Within rigid-ion Morse (force field), BaSr2Ge3O9 (P4/mmm, no. 123) is found to have a cell volume per atom of 11 Å^3/atom. Mg2TiGeO6 (R3, no. 146) (+0.8% uniaxial strain along [0001]) was studied in rigid-ion Morse (force field), where its cell volume per atom equals 10 Å^3/atom. Na3Li3Bi2 (P3m1) was studied in PET-MAD-S 1.6 (machine-learned potential), where its cell volume per atom equals 26 Å^3/atom. Within PBEsol, ordered Ge0.25Sn0.75O2 (Cmmm, no. 65) is found to have a cell volume per atom of 11 Å^3/atom.